{"formula": "Sr2Rh3Zn", "sg": "R-3m", "xc": "r2SCAN meta-GGA", "average volume per atom [Å^3/atom]": 19.1}
{"formula": "monoclinic Ba2YAg5Se6", "sg": "C2/m", "xc": "r2SCAN meta-GGA", "average volume per atom [Å^3/atom]": 25.9}
{"formula": "monoclinic ScZr5N6", "sg": "C2/m", "xc": "r2SCAN meta-GGA", "ΔHf [eV per atom]": -2.00}
{"formula": "monoclinic MnAsO4 (manganese(III) arsenate)", "sg": "P2_1/c", "xc": "Boltzmann equation in r²SCAN", "remark": "without scattering by spins", "ratio of largest to smallest principal lattice thermal conductivity at room temperature from the phonon Boltzmann equation at the r²SCAN level": 2.01, "lattice thermal conductivity along the least conductive direction at room temperature (r2SCAN) [W/(m·K)]": 2.46, "lattice thermal conductivity (κxx + κyy + κzz)/3 at room temperature (r2SCAN, BTE) [W/(m·K)]": 3.80}